r2SCAN+rVV10 gives CuBa₂O₂Br in R-3m an electron density of states mass of 2.4 m_e, an effective density of conduction states at 300 K of 9.2e+19 per cm³, a distance to the next conduction band of 1.25 eV, a hole mass of 12 m_e, a hole density of states mass of 22 m_e and an effective density of valence states at 300 K of 2.5e+21 per cm³.
r2SCAN+rVV10 gives C₂H₆N₄S in P-1 an electron density of states mass of 6.7 m_e, an effective density of conduction states at 300 K of 4.4e+20 per cm³, a distance to the next conduction band of 0.19 eV, a hole mass of 7.9 m_e, a hole density of states mass of 7.1 m_e and an effective density of valence states at 300 K of 4.8e+20 per cm³.
r²SCAN gives MgAgPO₄ in I-4 an electron density of states mass of 0.51 m_e, an effective density of conduction states at 300 K of 9.1e+18 per cm³, a distance to the next conduction band of 4.89 eV, a hole mass of 8.2 m_e, a hole density of states mass of 13 m_e and an effective density of valence states at 300 K of 1.2e+21 per cm³.
r2SCAN+rVV10 predicts that C₂₀H₁₁N₃ in P-1 has an electron density of states mass of 5.3 m_e, an effective density of conduction states at 300 K of 3.1e+20 per cm³, a distance to the next conduction band of 0.21 eV, a hole mass of 5.8 m_e, a hole density of states mass of 4.7 m_e and an effective density of valence states at 300 K of 2.6e+20 per cm³.
r2SCAN+rVV10 gives Na₃Sr₃AlP₄ (sodium strontium aluminum phosphide) in P6₃mc an electron density of states mass of 0.35 m_e, an effective density of conduction states at 300 K of 5.1e+18 per cm³, a distance to the next conduction band of 0.60 eV, a hole mass of 0.83 m_e, a hole density of states mass of 0.94 m_e and an effective density of valence states at 300 K of 2.3e+19 per cm³.
r²SCAN predicts that Sr₂CaRhO₆ (strontium calcium rhodium oxide) in Fm-3m has an electron density of states mass of 1.3 m_e, an effective density of conduction states at 300 K of 3.7e+19 per cm³, a distance to the next conduction band of its spin of 0.55 eV, a hole mass of 1.9 m_e, a hole density of states mass of 3.4 m_e and an effective density of valence states at 300 K of 1.6e+20 per cm³.
r²SCAN predicts that Sr2PdTiO6 in I4/m has an electron density of states mass of 1.7 m_e, an effective density of conduction states at 300 K of 5.5e+19 per cm³, a distance to the next conduction band of 0.08 eV, a hole mass of 2.7 m_e, a hole density of states mass of 9.3 m_e and an effective density of valence states at 300 K of 7.1e+20 per cm³.
r2SCAN+rVV10 predicts that CsIBr6 in C2/m has an electron density of states mass of 2.6 m_e, an effective density of conduction states at 300 K of 1.1e+20 per cm³, a distance to the next conduction band of 0.10 eV, a hole mass of 0.70 m_e, a hole density of states mass of 1.4 m_e and an effective density of valence states at 300 K of 4.2e+19 per cm³.
r2SCAN+rVV10 gives C₁₅H₂₃NO₅ in P1 an electron density of states mass of 7.2 m_e, an effective density of conduction states at 300 K of 4.9e+20 per cm³, a distance to the next conduction band of 1.73 eV, a hole mass of 2.9 m_e, a hole density of states mass of 5.9 m_e and an effective density of valence states at 300 K of 3.6e+20 per cm³.
r²SCAN gives ordered RbMg₀.₅Cd₀.₅F₃ in Fm-3m an electron density of states mass of 0.54 m_e, an effective density of conduction states at 300 K of 1e+19 per cm³, a distance to the next conduction band of 3.80 eV, a hole mass of 19 m_e, a hole density of states mass of 42 m_e and an effective density of valence states at 300 K of 6.7e+21 per cm³.
r2SCAN+rVV10 gives Cs11Tl6Cl29 in C2/m an electron density of states mass of 0.92 m_e, an effective density of conduction states at 300 K of 2.2e+19 per cm³, a distance to the next conduction band of 0.56 eV, a hole mass of 4.3 m_e, a hole density of states mass of 4.6 m_e and an effective density of valence states at 300 K of 2.5e+20 per cm³.
r²SCAN predicts that WAgSbO₆ in P-31c has an electron density of states mass of 1.1 m_e, an effective density of conduction states at 300 K of 2.7e+19 per cm³, a distance to the next conduction band of 0.00 eV, a hole mass of 1.9 m_e, a hole density of states mass of 3.9 m_e and an effective density of valence states at 300 K of 1.9e+20 per cm³.